DFT results

[GGA-PBEsol] Dy₂Ni₃B₆ (Cmmm), compare: mixture (remark: 4f moments left out): largest magnetic moment on any atom in GGA-PBEsol = 0.00 μ_B